SnOS (space group No. 198), Ta atom occupying a Sn lattice site, 1/8 substitution
functional: PBEsol
calculated largest Eg near the Fermi energy: 0.336 eV
calculated occupied-unoccupied gap: 0.000 eV

Sn2GeSi3N8 (space group No. 5)
functional: HSE03
calculated largest Eg near the Fermi energy: 2.824 eV
calculated occupied-unoccupied gap: 2.824 eV

CsY2CAs (space group No. 99), P atom occupying a C lattice site, 1/6 substitution
functional: HSEsol
calculated largest Eg near the Fermi energy: 0.792 eV
calculated occupied-unoccupied gap: 0.294 eV
largest atomic spin magnetic moment: 0.099 μB

CdZnO2 (space group No. 115), neutral missing Zn atom, 32-atom supercell
functional: revPBE+D3(BJ)
remark: doubtful: the moment doesn't fit the electron count, so bands are partly filled on this k-mesh
calculated largest Eg near the Fermi energy: 0.383 eV
calculated occupied-unoccupied gap: 0.000 eV

GeSi7C8 (space group No. 156)
functional: r2SCAN
calculated largest Eg near the Fermi energy: 2.305 eV
calculated occupied-unoccupied gap: 2.305 eV

Mg2ZnO3 (space group No. 71)
functional: HSE03
calculated largest Eg near the Fermi energy: 4.228 eV
calculated occupied-unoccupied gap: 4.228 eV

W4SSe7 (space group No. 156), neutral S-on-Se antisite defect (site 6 of 7), 36-atom supercell
functional: LDA
calculated largest Eg near the Fermi energy: 0.713 eV
calculated occupied-unoccupied gap: 0.713 eV

Ta3SbO10 (space group No. 6)
functional: PBEsol
calculated largest Eg near the Fermi energy: 1.847 eV
calculated occupied-unoccupied gap: 1.847 eV